FeB-type titanium monosilicide / MACE-MPA-0 (machine-learned potential) / formation energy from the elements: -0.77 eV per atom; vs measured: formation enthalpy = -39.2 kcal/mol, or -0.85 eV/atom (orthorhombic)